First-principles data

Formula, Symmetry, System, Theory, Result
triclinic Ag2HgSiTeSe3, "P1, No. 1", -, r²SCAN+rVV10, density 6.46 g/cm³; energy above competing phases 41 meV/atom; cohesive energy 3.06 eV/atom
monoclinic Bi2In3S7, "C2/m, No. 12", -, r²SCAN+rVV10, net moment 0.00 μB per atom
BiSb3Se6, P21/m, -, r²SCAN+rVV10, bulk modulus 28 GPa
monoclinic Pd5Te6, "C2/m, No. 12", -, r²SCAN, shear modulus 18 GPa; Young's modulus 50 GPa
La3Ga5SnO14, P321, ion: Bi3+, "r²SCAN with spin-orbit coupling, ΔSCF", Stokes shift of Bi³⁺ 0.83 eV
orthorhombic RbTiWO5F, "Ima2, No. 46", (211) facet, r²SCAN, surface energy 0.73 J/m²
hexagonal LuMn6Sn6, "P6/mmm, No. 191", -, r²SCAN, volume 19.0 Å³ per atom
Sm2Cd3Sn3, Pmmm, (011) surface, r²SCAN+rVV10, work function 4.00 eV
Hg8Zn3CoTe12, P1, (011) surface, r²SCAN+rVV10, surface energy 0.31 J/m²
spinel Lu2MgSe4, -, -, r²SCAN, electronic permittivity by r2SCAN 5.66
monoclinic Zn3Se2S, "Cc, No. 9", cobalt substitutional on zinc (CoZn), the study of a defect in HSE06 (in r²SCAN's lattice), "defect's acceptor level by HSE06, above the valence-band top 2.53 eV; defect's deepest level by HSE06, from the nearer band edge 0.14 eV"
rhombohedral Ni3S8, "R-3, No. 148", (01-12) facet, r²SCAN+rVV10, work function 5.65 eV